formula & case & theory & remark & result \\
\hline
inward migration of atomic hydrogen at the (111) surface of platinum & the most weakly bound atom of an adsorbed layer of 10.6 H atoms/nm² (5 per cell), with the others left on the surface, from its most stable site on the surface to that up to 2.15 Å deep, no tunneling & r2SCAN+rVV10 + harmonic transition-state theory on rescaled rev-vdW-DF2 geometries and vibrations & not checked against measurements & common logarithm of the first-order rate constant (s⁻¹) at 200 °C 3.6; common logarithm of the first-order rate constant (s⁻¹) at 300 °C 5.2; common logarithm of the first-order rate constant (s⁻¹) at 400 °C 6.4 \\
outward diffusion of N at the stepped Ru(10-15) surface & 1.0 N atoms/nm², from its most stable site 2.15 to 4.3 Å deep to that up to 2.15 Å deep & RPBE + harmonic transition-state theory on rescaled rev-vdW-DF2 geometries and vibrations & the same calculation in rev-vdW-DF2 missed its lab check & common logarithm of the first-order rate constant (s⁻¹) at 200 °C 2.2; common logarithm of the first-order rate constant (s⁻¹) at 300 °C 4.1; common logarithm of the first-order rate constant (s⁻¹) at 400 °C 5.4 \\
fluorine ingress at the Si/Ti-terminated (0001) face of Ti$_{5}$Si$_{3}$ & the most weakly bound atom of an adsorbed layer of 10.4 F atoms/nm² (5 per cell), with the others left on the surface, from its most stable site up to 2.15 Å deep to that 2.15 to 4.3 Å deep & rev-vdW-DF2 + harmonic transition-state theory & not checked against measurements & common logarithm of the first-order rate constant (s⁻¹) at 200 °C -2.7; common logarithm of the first-order rate constant (s⁻¹) at 300 °C 0.0; common logarithm of the first-order rate constant (s⁻¹) at 400 °C 1.8 \\
inward diffusion of C at the Si/Ti-terminated TiSi(210) surface & axes b < c < a, 1.0 C atoms/nm², from its most stable site up to 2.15 Å deep to that 2.15 to 4.3 Å deep & rev-vdW-DF2 + harmonic transition-state theory & not checked against measurements; a host atom moved far off its site & common logarithm of the first-order rate constant (s⁻¹) at 200 °C -7.5; common logarithm of the first-order rate constant (s⁻¹) at 300 °C -4.0; common logarithm of the first-order rate constant (s⁻¹) at 400 °C -1.5 \\
N outdiffusion at Rh(211) (stepped surface) & 1.4 N atoms/nm², from its most stable site up to 2.15 Å deep to that on the surface & RPBE + harmonic transition-state theory on rescaled rev-vdW-DF2 geometries and vibrations & the same calculation in rev-vdW-DF2 missed its lab check & common logarithm of the first-order rate constant (s⁻¹) at 200 °C 11.0; common logarithm of the first-order rate constant (s⁻¹) at 300 °C 11.3; common logarithm of the first-order rate constant (s⁻¹) at 400 °C 11.6 \\
F migration toward the Si-terminated (011) face of IrSi from below & axes b < a < c, the most weakly bound atom of an adsorbed layer of 5.1 F atoms/nm² (4 per cell), with the others left on the surface, from its most stable site 2.15 to 4.3 Å deep to that up to 2.15 Å deep & RPBE + harmonic transition-state theory on rescaled rev-vdW-DF2 geometries and vibrations & not checked against measurements; a whole plane shifted sideways, so it may depend on the slab's size & common logarithm of the first-order rate constant (s⁻¹) at 200 °C 6.3; common logarithm of the first-order rate constant (s⁻¹) at 300 °C 7.5; common logarithm of the first-order rate constant (s⁻¹) at 400 °C 8.3 \\
subsurface N migration toward the (100) surface of Mo & 1.3 N atoms/nm², from its most stable site up to 2.15 Å deep to that on the surface & rev-vdW-DF2 + harmonic transition-state theory & this method missed its lab check; run without spin, though it may be magnetic & common logarithm of the first-order rate constant (s⁻¹) at 200 °C -7.7; common logarithm of the first-order rate constant (s⁻¹) at 300 °C -4.1; common logarithm of the first-order rate constant (s⁻¹) at 400 °C -1.6 \\
outward S diffusion at the Al-terminated (110) facet of γ-TiAl & indices of the four-atom cell, 1.5 S atoms/nm², from its most stable site up to 2.15 Å deep to that on the surface & BEEF-vdW + harmonic transition-state theory on rescaled rev-vdW-DF2 geometries and vibrations & not checked against measurements; metastable, as a structure with a displaced host atom lies lower; the saddle leads to a state with a displaced host atom & common logarithm of the first-order rate constant (s⁻¹) at 200 °C 6.1; common logarithm of the first-order rate constant (s⁻¹) at 300 °C 7.3; common logarithm of the first-order rate constant (s⁻¹) at 400 °C 8.2 \\
outward H diffusion at the Si/Ti-terminated (131) facet of C54-TiSi$_{2}$ & axes a < b < c, 1.4 H atoms/nm², from its most stable site 2.15 to 4.3 Å deep to that up to 2.15 Å deep, no tunneling & r2SCAN+rVV10 + harmonic transition-state theory on rescaled rev-vdW-DF2 geometries and vibrations & not checked against measurements & common logarithm of the first-order rate constant (s⁻¹) at 200 °C 9.7; common logarithm of the first-order rate constant (s⁻¹) at 300 °C 10.3; common logarithm of the first-order rate constant (s⁻¹) at 400 °C 10.8 \\
organosilicate glass (SiCOH) with one methyl group to three Si (modelled as Si30C10O55H30) & reaction Si-CH3 + HBr → Si-Br + CH4 of one molecule with one Si-CH3 bond, at one 1.83 Å bond picked as typical, with the attacked Si bonded to 3 O and 1 C, and the leaving C to 3 H and 1 Si at angles of 110°, 111° and 111° to the bond & transition-state theory on r2SCAN+rVV10 & not checked against measurements; the glass is a bond-switching model; may be several orders of magnitude too high; no tunnelling or back reaction & log10 of the first-order rate constant in s⁻¹ at 25 °C for a molecule adjacent to the bond -19.3; log10 of the reaction rate per bond in s⁻¹ at 25 °C, in equilibrium with the gas at 1 bar -24.9 \\
amorphous AlN & reaction Al-N + H2S → Al-SH + H-N of one molecule with one Al-N bond, at one 1.81 Å bond picked for a low transition state and for a low product, with the attacked Al bonded to 4 N, and the leaving N to 4 Al at angles of 86°, 109° and 126° to the bond & transition-state theory on r2SCAN+rVV10 & not checked against measurements; a learned potential made the glass; other bonds change too; may be several orders of magnitude too high; the search is unsure in glasses with a metal; the attacked bond doesn't fully break; no tunnelling or back reaction & log10 of the first-order rate constant in s⁻¹ at 25 °C for a molecule adjacent to the bond 4.1; log10 of the reaction rate per bond in s⁻¹ at 25 °C, in equilibrium with the gas at 1 bar -28.4 \\
migration of the F atom deeper into NiSi$_{2}$ at its Si-terminated (111) surface & the most weakly bound atom of an adsorbed layer of 5.9 F atoms/nm² (3 per cell), with the others left on the surface, from its most stable site on the surface to that up to 2.58 Å deep & rev-vdW-DF2 + harmonic transition-state theory & not checked against measurements; a whole plane shifted sideways, so it may depend on the slab's size; the saddle leads to a state with another adatom moved & common logarithm of the first-order rate constant (s⁻¹) at 200 °C -29.3; common logarithm of the first-order rate constant (s⁻¹) at 300 °C -22.2; common logarithm of the first-order rate constant (s⁻¹) at 400 °C -17.1 \\
inward diffusion of P at the Nb(110) surface & 1.6 P atoms/nm², from its most stable site on the surface to that 2.15 to 4.3 Å deep & r2SCAN+rVV10 + harmonic transition-state theory on rescaled rev-vdW-DF2 geometries and vibrations & not checked against measurements & common logarithm of the first-order rate constant (s⁻¹) at 200 °C -25.2; common logarithm of the first-order rate constant (s⁻¹) at 300 °C -18.7; common logarithm of the first-order rate constant (s⁻¹) at 400 °C -14.1 \\
glassy La$_{2}$Si$_{2}$O$_{7}$ & reaction La-O + H2S → La-SH + H-O of one molecule with one La-O bond, at one 2.64 Å bond picked for a low transition state and for a low product, with the attacked La bonded to 9 O, and the leaving O to 3 La at angles of 95° and 138° to the bond & transition-state theory on r2SCAN+rVV10 & not checked against measurements; a learned potential made the glass; other bonds change too; the search is unsure in glasses with a metal; the attacked bond doesn't fully break; no tunnelling or back reaction & log10 of the first-order rate constant in s⁻¹ at 400 °C for a molecule adjacent to the bond 11.6; log10 of the reaction rate per bond in s⁻¹ at 400 °C, in equilibrium with the gas at 1 bar 7.5; log10 of the first-order rate constant in s⁻¹ at 900 °C for a molecule adjacent to the bond 12.2; log10 of the reaction rate per bond in s⁻¹ at 900 °C, in equilibrium with the gas at 1 bar 6.4 \\
SiOₓ (amorphous, x = 1.75, cell formula Si$_{40}$O$_{70}$) & reaction Si-O + H2 → Si-H + H-O of one molecule with one Si-O bond, at one 1.62 Å bond picked as typical, with the attacked Si bonded to 4 O, and the leaving O to 2 Si at an angle of 125° to the bond & transition-state theory on r2SCAN+rVV10 & not checked against measurements; the glass is a bond-switching model; may be several orders of magnitude too high; no tunnelling or back reaction & log10 of the first-order rate constant in s⁻¹ at 25 °C for a molecule adjacent to the bond -24.9; log10 of the reaction rate per bond in s⁻¹ at 25 °C, in equilibrium with the gas at 1 bar -39.2 \\
outward hopping of atomic boron at Si-terminated tetragonal WSi$_{2}$(112) & 1.2 B atoms/nm², from its most stable site up to 2.15 Å deep to that on the surface & RPBE + harmonic transition-state theory on rescaled rev-vdW-DF2 geometries and vibrations & not checked against measurements & common logarithm of the first-order rate constant (s⁻¹) at 200 °C 6.0; common logarithm of the first-order rate constant (s⁻¹) at 300 °C 7.3; common logarithm of the first-order rate constant (s⁻¹) at 400 °C 8.2 \\
glassy ZrSiO$_{4}$ & reaction Si-O + NH3 → Si-NH2 + H-O of one molecule with one Si-O bond, at one 1.68 Å bond picked for a low product, with the attacked Si bonded to 4 O, and the leaving O to 1 Si and 2 Zr at angles of 101° and 129° to the bond & transition-state theory on r2SCAN+rVV10 & not checked against measurements; a learned potential made the glass; other bonds change too; may be several orders of magnitude too high; the search is unsure in glasses with a metal; includes the molecule's move from another atom, where it may react more easily; no tunnelling or back reaction & log10 of the first-order rate constant in s⁻¹ at 25 °C for a molecule adjacent to the bond -29.8 \\
subsurface S migration toward the (110) surface of Ta & 1.6 S atoms/nm², from its most stable site 2.15 to 4.3 Å deep to that up to 2.15 Å deep & r2SCAN+rVV10 + harmonic transition-state theory on rescaled rev-vdW-DF2 geometries and vibrations & not checked against measurements; the saddle leads to a state with a displaced host atom & common logarithm of the first-order rate constant (s⁻¹) at 200 °C -4.9; common logarithm of the first-order rate constant (s⁻¹) at 300 °C -1.7; common logarithm of the first-order rate constant (s⁻¹) at 400 °C 0.5 \\